Computed values

GGA-PBEsol gives GeIn₂O (space group I4̄2d) a C33 of 97.82 GPa, a C44 of 27.10 GPa and a Poisson's ratio (Voigt–Reuss–Hill average) of 0.387.